Computed values

DFT-r2SCAN gives a Ga atom (bonded to 5 O; 3.43 Å from the defect) at interstitial H (charge -1; as H on metal; nearest metals Zn at 1.7 Å, In at 1.8 Å, Ga at 2.9 Å, Zn at 3.0 Å and In at 3.2 Å) in amorphous InGaZnO4 (remark: such values missed their lab check; a learned potential made the glass; usually not the lowest form at this charge; includes a lasting rearrangement of the glass) a NQCC C_Q for Ga-71 of 22.9 MHz and an EFG tensor asymmetry of 0.61.